DFT results

PBEsol predicts that BiO3Sc (space group P4mm, #99) (remark: doubtful: it includes the strain energy of another functional's geometry) has a formation energy of -2.32 eV per atom.